DFT results

With r²SCAN+rVV10, we obtain for Na2H4TeO6 (disodium tetrahydrogen orthotellurate) (No. 12) a net magnetization of 0.00 Bohr magnetons per atom.

With r²SCAN, we obtain for Ru4Pt3 (R-3m) a formation energy of 0.02 eV per atom.

With r²SCAN, we obtain for Cs3Pt6Sn2Ge4 (cesium platinum tin germanide) (No. 69) a cell volume per atom of 27.9 A^3/atom.

Calculations on an Al5 Sb3 Te3(110) slab (No. 24) with r²SCAN+rVV10 yield a surface energy γ of 0.65 J/m2.